Calculated properties

Q: What does GW (G0W0@PBE) give for wurtzite aluminium arsenide ((10-10) in-plane biaxial strain of +1.2%)?
A: The theoretical electronic band gap is 2.18 eV.
When unstrained AlAs (F-43m) is measured, the band gap is 2.17 eV (300 K, indirect).

Task: estimate the rev-vdW-DF2 result for Co6ZrPtGe5 (#187).
Answer: theoretical electronic band gap 0.00 eV

Q: What does HSE06@PBE give for Zn8S7Se (P3m1) (at 15 GPa)?
A: The theoretical electronic band gap is 3.40 eV.

Q: What does PBE+D3 give for In2AlGaO6 (Cm) (+1.6% biaxial strain in the (001) plane)?
A: The theoretical electronic band gap is 1.78 eV.

Q: What does r²SCAN+D3(BJ) give for ordered CdSnAs0.5P1.5 (#7) (remark: doubtful: the gap is so narrow that the bands may be crossed or inverted)?
A: The theoretical electronic band gap is 0.06 eV.

Task: estimate the DFT (PBE) result for Co3NiSi8 (#65) (under uniaxial strain of +1.5% in the [100] direction).
Answer: theoretical electronic band gap 0.00 eV

Task: estimate the DFT-LDA result for CoNi7Si3Ge (#6) (under uniaxial strain of +2.4% in the [001] direction).
Answer: theoretical electronic band gap 0.00 eV

Task: estimate the HSE06@PBE result for CsNaCl2 (R-3m).
Answer: theoretical electronic band gap 5.85 eV

Q: What does rSCAN give for bromargyrite (silver monobromide) (pressure: 1 GPa)?
A: The theoretical electronic band gap is 1.17 eV.
Experimentally, AgBr (Fm-3m) at ambient pressure has a band gap of 2.68 eV (0 K, indirect).

Task: estimate the HSE06@PBE result for ordered LiTa0.5Nb0.5O3 (#38).
Answer: theoretical electronic band gap 5.40 eV

Task: estimate the HSE06 hybrid DFT result for Sn2ZnSeTe2 (#156).
Answer: theoretical electronic band gap 0.53 eV

Q: What does HSEsol give for LaZnSbO (#129)?
A: The theoretical electronic band gap is 0.61 eV.

Q: What does DFT-LDA give for wurtzite ZnO (P63mc)?
A: The theoretical electronic band gap is 0.75 eV.
In the lab, it shows a band gap of 3.4 eV (298 K).

Q: What does HSE06+D3(BJ)-ATM give for ordered Hf0.25Zr0.75Se2 (#164) ((0001) in-plane biaxial strain of +0.8%) (remark: doubtful: the step to a band edge, which was taken from another method's bands, may not hold here)?
A: The theoretical electronic band gap is 0.71 eV.

Task: estimate the DFT (PBEsol) result for ordered Zr2AlSb0.5P0.5 (#6).
Answer: theoretical electronic band gap 0.00 eV

Task: estimate the HSE06@PBE result for an atomically thin sheet of Ge4NF4Cl.
Answer: theoretical electronic band gap 4.08 eV